Simulation summary

silicon carbide (P6_3mc, No. 186), Si-site Cr at the Si-core 90° partial (Shockley type, basal plane), 4H polytype, Burgers vector 1/3⟨1-100⟩, line along ⟨11-20⟩, glide plane (0001), core structure: glide set, with the double-period reconstruction, one defect per 12.3 Å of line
functional: HSE06 on r²SCAN geometries
remark: the same calculation in r2SCAN missed its lab check in Si
binding energy to the dislocation (positive = attractive) at a Fermi level 0.6 eV above the VBM: 1.49 eV
binding energy to the dislocation (positive = attractive) at a Fermi level 2.91 eV above the VBM: 1.33 eV